At the PBEsol level, the (10-10) hcp magnesium surface (22.0 Å thick layer) shows an average nearest-neighbour interatomic distance of 3.130 Å, a separation of the film's two opposite outermost atomic planes of 19.86 Å and a shortest interatomic distance of 3.113 Å. At the LDA level, the (110) Si4TaTi surface in F222, #22 (8.2 Å thick layer) shows a surface energy of 2.8 J m-2. At the PBEsol+D3(BJ) level, the (10-10) surface of wurtzite CdTe in P63mc (12.1 Å film) shows an ionization energy of 5.4 eV. When CdTe (phase not stated) is measured, the ionisation energy is 5.78 eV (photothreshold). According to PBEsol, an Au-for-Ni substitution (site 5 of 5) in Co4Fe3Ni5 in Pm, #6 (10% Au doping) has a unit-cell edge length a of 4.968 Å, a lattice parameter b of 3.524 Å, a c-axis lattice parameter of 7.835 Å, an average bond length at the dopant site (12 nearest neighbors) of 2.550 Å and an atomic volume change ΔΩ/Ω0 of 2.876 %. According to LDA, BiInSb2Te6 in Cm, #8 (remark: doubtful: it includes the strain energy of another functional's geometry) has a formation energy of -0.2 eV/atom. According to LDA, a neutral vacant S site in ullmannite nickel antimony sulfide (24-atom cell, chemical potentials of the pure elements) (remark: doubtful: it includes the strain energy of another functional's geometry) has a defect formation energy of 2.6 eV. According to rev-vdW-DF2, a sheet of ordered W0.5Mo0.5Te2 in C2/m, #12 (layer number N = 1) has a directional harmonic mean hole mass ⟨1/mh*⟩⁻¹ of 0.552 mₑ. According to PBE+D3(BJ), a sheet of SSeSn in Cm, #8 (layer number N = 1) (remark: doubtful) has an electron affinity χ of 5.2 eV. At the r2SCAN level, a sheet of Mo4SSeTe6 in Pm (2 layers) (remark: doubtful) shows an E_vac − EF of 4.9 eV. According to rev-vdW-DF2, a sheet of PbSi3C3Sn in P3m1 (2 layers) (remark: doubtful) has an E_vac − EF of 4.3 eV. According to PBEsol, the (10-10) surface of hafnium nitride (HfN) in P6_3/mmc, #194 (8.1 Å thick layer) has an average nearest-neighbour interatomic distance of 2.196 Å, a separation of the film's two opposite outermost atomic planes of 6.776 Å and a shortest interatomic distance of 2.161 Å. At the PBEsol level, a neutral Sb vacancy (site 6 of 6) in GaAl5Sb6 in Cm (36-atom cell, from the pure elements) (remark: doubtful) shows a defect formation energy of 3.2 eV. At the RPBE level, the (100) Pb2Se3Sn surface in Immm, #71 (8.5 Å thick layer) shows an ionization energy of 4.2 eV. At the LDA level, the (100) surface of TiWO4 in P-421m (9.6 Å film) shows a surface energy of 1.4 J m-2. At the r2SCAN level, the (001) surface of Pt in Fm-3m (9.9 Å film) (remark: doubtful: it includes the strain energy of another functional's geometry) shows a surface energy of 2.0 J m-2. When Pt (Fm-3m) is measured, the mean surface energy is 2.28 J/m² (polycrystal). At the PBE level, the (11-20) AlAsGaSb surface in P3m1, #156 (4.2 Å thick layer) shows a calculated VBM–CBM gap of 1.6 eV. At the PW91 level, a neutral Se antisite on the Hg site (site 2 of 3) in Hg3SeTe4Zn2 in Cm, #8 (calculated in a cell of 30 atoms) shows a calculated largest spacing between adjacent energy levels near the Fermi level of 0.316 eV and a calculated energy gap between occupied and unoccupied states of 0.316 eV. According to PBEsol, the (110) surface of thorium digermanide (ThGe2) in I4_1/amd, #141 (5.7 Å thick layer) has a N(E) within ~0.2 eV of EF of 0.618 states/eV per atom. According to HSE06@PBE, Si2Sn in I-4m2, #119 has a calculated Eg (direct) of 0.826 eV. According to PBEsol, Sc3RuC4 in Immm has a N(E) within ~0.2 eV of EF of 0.354 states/eV per atom. According to PBE, a neutral Si interstitial in CO6Si2 in C2, #5 (calculated in a cell of 36 atoms) has a maximum host-atom displacement of 0.920 Å. According to r2SCAN, a N-for-O substitution (next to 1 Nb and 1 Ta) in NbO5Ta in P2_1/m, #11 (sublattice concentration 1/20) (remark: doubtful: it includes the strain energy of another functional's geometry) has a ΔE_sub of 4.7 eV. According to MEAM (force field), CoFe2Mn in P4/mmm, #123 has a mean atomic volume of 12 Å³/atom. According to PBE, a neutral Nb antisite on the Mo site in MoN2Nb in P-6m2, #187 (calculated in a cell of 36 atoms) has a N(E) within ~0.4 eV of EF of 0.426 states/eV per atom.